We ran optB86b-vdW on r2SCAN geometries on In on C's site in HfC in Fm-3m (remark: not checked against measurements) and found that its defect formation energy of dissolved In, carbon chemical potential from diamond, In from its bulk is 6.53 eV.

We ran r²SCAN on BeTe (beryllium telluride) in F4̄3m (in tension along [111], other stresses relaxed) and found that its Cauchy stress at 1% tensile strain is 1.19 GPa, its Cauchy stress at 2.5% tensile strain is 2.88 GPa, its Cauchy stress at 5% tensile strain is 5.44 GPa, its Cauchy stress at 7.5% tensile strain is 7.56 GPa, its Cauchy stress at 10% tensile strain is 9.08 GPa and its Cauchy stress at 12.5% tensile strain is 9.76 GPa.

When the band of the skeletal bend at Si bonded to two C, N and O (2 modes per cell) at the reacting site after the step O-H* + SiMe2(NMe2)2 → O-SiMe2(NMe2)* + HNMe2 on hydroxylated monoclinic HfO2(-111), with 2.3 terminal OH and 2.3 bridging OH per nm² (1.3 nm² cell) is calculated with GGA-PBEsol (remark: not checked against measurements; the product may have lower forms; less sure, as it couples to atoms that were held), the IR intensity per cell with the field normal to the surface is 1.3 km/mol.

We ran RPBE//r2SCAN+rVV10 on the reaction O-H* + CoCl2(tmeda) → O-CoCl(tmeda)* + HCl (first ligand exchange; tmeda = tetramethylethylenediamine) on α-cristobalite SiO2(101) with 4.9 single silanols per nm² (1.63 nm² cell) (remark: not checked against measurements) and found that its adsorption energy prior to reaction, negative for binding is 0.02 eV, its reaction energy with both reactants and products at infinite separation is 0.61 eV, its energy of the separated products relative to the separated reactants, at the best site found is 0.65 eV, its energy of the adsorbed products relative to the separated reactants, before desorption is 1.08 eV and its product desorption energy is -0.47 eV.

We ran r²SCAN on the boron–sulfur complex (BSi–SC) in 4H-silicon carbide (4H polytype, charge +1, on the Si site with 4 C at 1.88 to 1.89 Å and the C site with 4 Si at 1.88 to 1.90 Å) and found that its average Bader charge of 2 C atoms 3.9 Å from the defect center is -2.73 e and its average Bader charge of 2 C atoms 4.1 Å from the defect center is -2.73 e.

We ran B3LYP-D4/C-PCM on the third intermediate in the aqueous cleavage of the Si-O bond of Si(OH)2F-OH by water (3 further explicit waters, in pure water, associative path; at this point: adduct) and found that its Si(central)–O(leaving) bond length is 1.867 Å.

When gaseous CoCl(thf) (name: chloro(tetrahydrofuran)cobalt) is calculated with ωB97M-V//ωB97X-D3(BJ) (remark: not checked against measurements), the adiabatic ionization energy is 6.96 eV.

When the aluminum–silicon complex (AlB–SiB) in h-boron nitride in P6₃/mmc (at the measured lattice, charge 0, spin 1/2, about C1 symmetry, nucleus: N with 3 B at 1.44 to 1.45 Å, 3.12 Å from the atom with the most spin) is calculated with HSE, the ¹⁴N isotropic hyperfine coupling constant is 11.6 MHz, the ¹⁴N anisotropic hyperfine constant b (A∥ = a + 2b) is 2.42 MHz, the ¹⁴N nuclear quadrupole coupling constant is -0.11 MHz, the quadrupole asymmetry parameter is 0.02, the integrated spin magnetization in the atom's Voronoi volume is 0.058 electrons and the s-projected spin magnetization within the atom's PAW sphere is 0.004 electrons.

When an O atom (bonded to 1 In, 1 Ga and 1 Zn at 1.83 to 2.14 Å) in amorphous In-Ga-Zn oxide (In:Ga:Zn = 2:1:3) (defect-free, quenched sample 4) is calculated with HSE06 on r2SCAN geometries (remark: such values missed their lab check; a learned potential made the glass; the sign means little, as η is near 1), the ¹⁷O QCC (C_Q) is 4.15 MHz.

We ran rev-vdW-DF2 on an ordered monolayer of the carboxylic acid C13H26O2 (R-COOH → RCOO* + H*, R = dodecyl, H* on a surface anion) on unfunctionalized MgO(100) (remark: not checked against measurements; a small difference, which magnifies errors) and found that its differential reaction energy per molecule from 3.25 to 3.79 molecules/nm² (negative = favorable) is -2.4 eV and its differential reaction energy per molecule from 3.79 to 4.55 molecules/nm² (negative = favorable) is -2.9 eV.

We ran r2SCAN+rVV10 on the reaction CH3* + H* → CH4(g) (recombinative desorption) at the two atoms of the upper terrace's last dimer (Si-CH3 and Si-H) on rebonded SB step model of otherwise clean Si(001)-(2 × 1) (4.73 nm² cell) (remark: not checked against measurements; other bonds change too; the steps were kept buckled, though a level form with spins is lower in some methods) and found that its reaction energy ΔE_r to the isolated products is 1.76 eV and its product desorption energy is 0.07 eV.

When the gas-phase protolysis WO(OH)2Cl2 + H2O → WO(OH)3Cl + HCl is calculated with PW6B95-D3(BJ)//ωB97X-D3(BJ) (remark: the same calculation in ωB97M-V missed its lab check on transition metals' reaction enthalpies), the enthalpy of reaction at 298 K is 14.7 kJ/mol.